First-principles data

formula & method & remark & activation barrier from the adsorbed reactant [eV] \\
\hline
H atom transfer from adsorbed CH$_{2}$CNCH$_{2}$ to the Al-terminated RuAl(100) surface, leaving CH$_{2}$CNCH* & r2SCAN+rVV10//rev-vdW-DF2 & the same calculation in rev-vdW-DF2 missed its lab check; the barrier may be too low, as DFT didn't follow the whole path & 1.80 \\
CHCH$_{2}$CHC(ads) → CCH$_{2}$CHC(ads) + H(ads) on the Ru(0001) surface & r2SCAN+rVV10//rev-vdW-DF2 & the same calculation in rev-vdW-DF2 missed its lab check & 0.22 \\
NO* → N* + O* on Si-terminated TiSi$_{2}$(111) in the C54 structure & RPBE//rev-vdW-DF2 & - & 0.07 \\
H atom transfer from adsorbed CHNH to the Si-terminated NbSi$_{2}$(10$\bar{1}$2) surface, leaving HCN* & RPBE//rev-vdW-DF2 & the surface itself rearranges & 1.07 \\
CHCHCHCHCH* dissociation into CHCHCH* and C$_{2}$H$_{2}$* on the Ni/Si-terminated NiSi(111) surface & RPBE//rev-vdW-DF2 & - & 0.91 \\
bond cleavage in MoOBr$_{2}$* yielding MoBr$_{2}$* and O* on the Mo/N-terminated (001) facet of β-phase Mo$_{2}$N & r2SCAN+rVV10//rev-vdW-DF2 & the same calculation in rev-vdW-DF2 missed its lab check & 0.81 \\
the reaction CCHCHCHCHC* → CHCHCHCHC* + C* on Ir(111) & RPBE//rev-vdW-DF2 & - & 1.64 \\
the reaction CH2COH* → CHCOH* + H* on Ni(111) & r2SCAN+rVV10//rev-vdW-DF2 & the same calculation in rev-vdW-DF2 missed its lab check; the saddle is mainly another motion than the bond's breaking & 0.24 \\